crystal	space group	theory	G-modulus [GPa]	elastic modulus (E) [GPa]
La2Nb6W3Te3O36	P-3m1	r2SCAN meta-GGA	91.8	208
CaMnSiO5	C2/c	r2SCAN meta-GGA	73	189
Mn3Cu4Te	Amm2	r2SCAN meta-GGA	44	114
Ti5NbNi4	P4/m	r2SCAN meta-GGA	56.8	153
K2LiRhH6	Fm-3m	r2SCAN meta-GGA	19	47
Pt2InSb	Pmn21	r²SCAN+rVV10	39	106
HgIn2GeAs4	I-42m	r2SCAN meta-GGA	30	76
HfNb5C4	C2/m	r2SCAN meta-GGA	116	298
Mg2TiNbO5N	Pbca	r2SCAN meta-GGA	84	215
ZrW2B6	R-3m	r2SCAN meta-GGA	233	555
Ca2SnI3	P-3m1	r²SCAN+rVV10	10	25
V3O4F2	Pmn21	r²SCAN+U	88	229
Mn3F8	Cmmm	r²SCAN+U	27	74
Co2MnSi	P4/mmm	r2SCAN meta-GGA	126	320
NaMn3V4O12	Im-3	r²SCAN+U	105	271
defect chalcopyrite HgAl2Se4	-	r2SCAN meta-GGA	21	53
BSe	R-3m	r²SCAN+rVV10	40	95
Ca3Mo2O7	Cc	r²SCAN+U	68	177
Mn2FePt	P4/mmm	r2SCAN meta-GGA	88	222
LiB2H7	C2	r2SCAN meta-GGA	5	12
Cu2MnFeO4	P-1	r²SCAN+U	47	126
tellurium trioxide (TeO3)	C2/c	r2SCAN meta-GGA	26	69
CoBe4Al	F-43m	r2SCAN meta-GGA	176	386
Sc16IrZnGa6Al8	Fm-3m	r2SCAN meta-GGA	39	102
LiAt	P63/mmc	r²SCAN+rVV10	11	29
KFe2Ge3O8(OH)3	P63/m	r²SCAN+U	66	169
Fe2Co	P-3m1	r2SCAN meta-GGA	114	287
Cu3Re2O10	P-1	r²SCAN+U+rVV10	13	33
TlCu3Ti2S5	P-6m2	r2SCAN meta-GGA	21	55
SrLa4Ni2N5	I4/mmm	r2SCAN meta-GGA	49	128
Be2ZrTiO6	R-3	r2SCAN meta-GGA	112	287
Ni7Mn23O40	P-1	r²SCAN+U	55	148